First-principles data

Compound	System	Functional	Remark	Barrier height from the adsorbed reactant to the transition state [eV]
the reaction Ru(CH2CHCH2)2(cod)* → Ru(CH2CHCH2)(CH2CCH2)(cod)* + H* on Ru(0001) precovered with 7.5 O per nm²	1.59 nm² cell, cod: 1,5-cyclooctadiene	RPBE//rev-vdW-DF2	the reactant is unbound in this method, so this means little	1.24